Computed values

CaSnSb2O8 (space group Cmmm); r2SCAN; CBM effective mass 0.27 mₑ